pristine monoclinic HfO2(001), Hf atom (bonded to 4 N, and to 2 O of the surface) of intact adsorbed Hf(NMe2)4, surface coverage 0.95 nm⁻² / r2SCAN ΔSCF on r2SCAN+rVV10 geometries (remark: its lab check passed, but had no case like this; the surface is metastable, as it has a lower form; partly dissociated, with a bond stretched by over 18%; includes a rearrangement of the slab; its calibration, in a metal, may not carry over; less sure for a transition metal in a compound) / E_B(Hf 4f7/2) (adsorbate-free surface E_vac = 0, calibrated to one experimental line): 21.05 eV